[r2SCAN meta-GGA] ZrNbN2 (Fd-3m): density of states within about 0.4 eV of the Fermi level = 0.349 states/eV per atom
[DFT (PBEsol)] TaSi2C3 (P3m1), (0001) in-plane biaxial strain of -1.6%: density of states within about 0.4 eV of the Fermi level = 0.222 states/eV per atom, energy relative to the unstrained cell = 8.763 meV/atom, mean in-plane stress, positive in tension = -7.678 GPa
[revPBE] ordered Hf0.5Ti0.5TaSi4 (Pm), (001) in-plane biaxial strain of -2.4%: density of states within about 0.4 eV of the Fermi level = 0.394 states/eV per atom
[TPSS] ordered Zr0.5Ti0.5H (Pmm2): density of states within about 0.4 eV of the Fermi level = 0.618 states/eV per atom
[r2SCAN meta-GGA] InB5P2Sb4 (P3m1), on the lattice of InB5As2Sb4: density of states within about 0.4 eV of the Fermi level = 0.068 states/eV per atom
[DFT (PBEsol)] Ti3SiSe8 (C2/m), (100) in-plane biaxial strain of -2.4%: density of states within about 0.4 eV of the Fermi level = 0.343 states/eV per atom, energy relative to the unstrained cell = 9.573 meV/atom, mean in-plane stress, positive in tension = -3.159 GPa
[r2SCAN meta-GGA] VTa2NbO8 (Pmmm): density of states within about 0.4 eV of the Fermi level = 0.390 states/eV per atom, spin polarisation near the Fermi level = 41.41 %, largest spin moment on one atom = 1.980 μB
[LAK] W2MoReS8 (Pmm2): density of states within about 0.4 eV of the Fermi level = 0.228 states/eV per atom
[DFT (PBEsol)] NbW3Si8 (Cmmm), +1% [010] uniaxial strain: density of states within about 0.4 eV of the Fermi level = 0.239 states/eV per atom, energy relative to the unstrained cell = 1.839 meV/atom, uniaxial stress, positive in tension = 4.511 GPa
[LDA (VWN)] TiVC2 (Imma): density of states within about 0.4 eV of the Fermi level = 0.421 states/eV per atom
[DFT (PBE)] Hf3TaSe7Te (P3m1), +3% [0001] uniaxial strain: density of states within about 0.4 eV of the Fermi level = 0.276 states/eV per atom
[DFT (PBE)] ordered Co2Si0.75Ge0.25 (Pm), ferromagnetic configuration: density of states within about 0.4 eV of the Fermi level = 0.975 states/eV per atom, spin polarisation near the Fermi level = -5.82 %, largest spin moment on one atom = 0.357 μB
[DFT (PBE)] ordered YRuGe0.5Si0.5 (Pmn21), +1% [100] uniaxial strain: density of states within about 0.4 eV of the Fermi level = 0.665 states/eV per atom, energy relative to the unstrained cell = 0.468 meV/atom, uniaxial stress, positive in tension = 0.894 GPa
[DFT (PBE)] Ta4MnS8 (P63/mmc) (remark: doubtful): density of states within about 0.4 eV of the Fermi level = 0.357 states/eV per atom, spin polarisation near the Fermi level = 24.99 %
[SCAN] BaSr2Nb3O9 (P4/mmm), (110) in-plane biaxial strain of +2.4%: density of states within about 0.4 eV of the Fermi level = 0.254 states/eV per atom
[DFT (PBEsol)] ordered Hf0.5Ti0.5NbO4 (Pm), +2.4% [100] uniaxial strain: density of states within about 0.4 eV of the Fermi level = 0.449 states/eV per atom, energy relative to the unstrained cell = 2.634 meV/atom, uniaxial stress, positive in tension = 3.308 GPa